[HSE06 on r2SCAN geometries] amorphous InGaZnO4 (cooled at 3 K/ps), Ga atom (neighbours O at 1.82, 1.83 and 1.89 Å; H at 1.63 Å; nearest metal Ga at 3.11 Å; 1.63 Å from the defect) at an O vacancy holding one H (charge +1; as H on metal; the missing O was bonded to 1 Ga and 3 Zn; nearest metals Ga at 1.8 Å, Zn at 1.9 Å, Zn at 2.9 Å, Zn at 3.1 Å and Ga at 3.3 Å) (remark: such values missed their lab check; a learned potential made the glass; includes a lasting rearrangement of the glass): ⁷¹Ga quadrupolar coupling constant C_Q = 14.5 MHz, quadrupole asymmetry parameter η = 0.76
[LAK on r2SCAN geometries] a-Ga2O3, Ga atom (bonded to 4 O; to 5 O without the defect; 3.93 Å from the defect) at an O vacancy (charge 0; the missing O was bonded to 3 Ga; nearest metals Ga at 1.6 Å, Ga at 1.6 Å, Ga at 1.9 Å, Ga at 3.4 Å and Ga at 3.5 Å) (remark: such values missed their lab check; a learned potential made the glass): ⁷¹Ga quadrupolar coupling constant C_Q = -6.9 MHz
[LAK on r2SCAN geometries] amorphous mixed oxide of indium, gallium and zinc in the atomic proportions 3:2:1, Ga atom (bonded to 5 O; to 6 O without the defect; 2.06 Å from the defect) at an O vacancy (charge 0; the missing O was bonded to 3 In and 1 Ga; nearest metals In at 1.4 Å, Ga at 2.1 Å, In at 2.3 Å, In at 2.6 Å and Zn at 3.3 Å) (remark: such values missed their lab check; a learned potential made the glass; it may ionize in a larger cell): ⁷¹Ga quadrupolar coupling constant C_Q = 9.1 MHz
[r2SCAN meta-GGA] non-crystalline Ga-Zn oxide of metal composition Ga:Zn = 2:1, Ga atom (bonded to 5 O; 3.57 Å from the defect) at an O vacancy (charge 0; the missing O was bonded to 3 Ga; nearest metals Ga at 1.6 Å, Ga at 1.7 Å, Ga at 2.4 Å, Ga at 2.8 Å and Zn at 3.1 Å) (remark: such values missed their lab check; a learned potential made the glass; includes a lasting rearrangement of the glass): ⁷¹Ga quadrupolar coupling constant C_Q = 13.4 MHz, quadrupole asymmetry parameter η = 0.45
[HSE06 on r2SCAN geometries] non-crystalline In-Ga oxide of metal composition In:Ga = 1:1, Ga atom (bonded to 5 O; 3.12 Å from the defect) at interstitial H (charge -1; as H on metal; nearest metals In at 1.8 Å, Ga at 2.7 Å, In at 2.8 Å, Ga at 2.9 Å and Ga at 3.1 Å) (remark: such values missed their lab check; a learned potential made the glass; usually not the lowest form at this charge; the sign means little, as η is near 1): ⁷¹Ga quadrupolar coupling constant C_Q = 13.6 MHz
[LAK on r2SCAN geometries] amorphous mixed oxide of indium, gallium and zinc in the atomic proportions 1:3:2, Ga atom (bonded to 4 O; 3.88 Å from the defect) at interstitial H (charge -1; as a hydroxyl; nearest metals Zn at 2.2 Å, Ga at 2.5 Å, Ga at 2.7 Å, In at 2.8 Å and Ga at 3.0 Å) (remark: such values missed their lab check; a learned potential made the glass; it may ionize in a larger cell; metals trap two of the electrons, and in HSE06 such forms are almost never as stable as charge +1; includes a lasting rearrangement of the glass): ⁷¹Ga quadrupolar coupling constant C_Q = -15.0 MHz
[HSE06 on r2SCAN geometries] amorphous mixed oxide of indium, gallium and zinc in the atomic proportions 1:4:1, Ga atom (bonded to 4 O; 3.66 Å from the defect) at an O vacancy (charge +2; the missing O was bonded to 1 In and 2 Ga; nearest metals Ga at 2.6 Å, In at 2.7 Å, Ga at 3.1 Å, Ga at 3.3 Å and Zn at 3.4 Å) (remark: such values missed their lab check; a learned potential made the glass; includes a lasting rearrangement of the glass): ⁷¹Ga quadrupolar coupling constant C_Q = 21.4 MHz
[LAK on r2SCAN geometries] amorphous mixed oxide of indium, gallium and zinc in the atomic proportions 2:3:1, Ga atom (bonded to 4 O; 3.48 Å from the defect) at interstitial H (charge -1; as a hydroxyl; nearest metals Ga at 2.5 Å, Ga at 2.7 Å, In at 2.8 Å, In at 3.0 Å and Ga at 3.2 Å) (remark: such values missed their lab check; a learned potential made the glass; it may ionize in a larger cell; metals trap two of the electrons, and in HSE06 such forms are almost never as stable as charge +1): ⁷¹Ga quadrupolar coupling constant C_Q = -13.0 MHz
[r2SCAN meta-GGA] amorphous In-Ga-Zn oxide (In:Ga:Zn = 2:2:1), Ga atom (bonded to 4 O at 1.82 to 1.86 Å), defect-free, quenched sample 6 (remark: such values missed their lab check; a learned potential made the glass): ⁷¹Ga quadrupolar coupling constant C_Q = -17.3 MHz, quadrupole asymmetry parameter η = 0.55
[HSE06 on r2SCAN geometries] amorphous mixed oxide of indium, gallium and zinc in the atomic proportions 2:1:2, Ga atom (bonded to 4 O; 2.58 Å from the defect) at an O vacancy (charge +2; the missing O was bonded to 1 In and 2 Ga; nearest metals Ga at 2.6 Å, In at 2.7 Å, Ga at 2.8 Å, Zn at 3.3 Å and Ga at 3.3 Å) (remark: such values missed their lab check; a learned potential made the glass): ⁷¹Ga quadrupolar coupling constant C_Q = 39.8 MHz
[LAK on r2SCAN geometries] non-crystalline In-Ga oxide of metal composition In:Ga = 3:1, Ga atom (bonded to 5 O; 2.69 Å from the defect) at an O vacancy holding one H (charge -1; as H on metal; the missing O was bonded to 3 In and 1 Ga; nearest metals Ga at 1.3 Å, In at 1.7 Å, In at 2.6 Å, In at 2.6 Å and In at 3.7 Å) (remark: such values missed their lab check; a learned potential made the glass; metals trap two of the electrons, and in HSE06 such forms are almost never as stable as charge +1; the sign means little, as η is near 1): ⁷¹Ga quadrupolar coupling constant C_Q = 15.7 MHz
[LAK on r2SCAN geometries] amorphous In-Ga-Zn oxide (In:Ga:Zn = 2:1:1), Ga atom (with a share of the trapped electrons; neighbours O at 1.88, 1.92 and 1.98 Å; nearest metal In at 2.69 Å; 1.51 Å from the defect) at an O vacancy (charge 0; the missing O was bonded to 1 In, 1 Ga and 1 Zn; nearest metals Ga at 1.5 Å, In at 1.9 Å, Zn at 2.5 Å, Ga at 3.4 Å and Zn at 3.5 Å) (remark: such values missed their lab check; a learned potential made the glass): ⁷¹Ga quadrupolar coupling constant C_Q = -22.2 MHz, quadrupole asymmetry parameter η = 0.83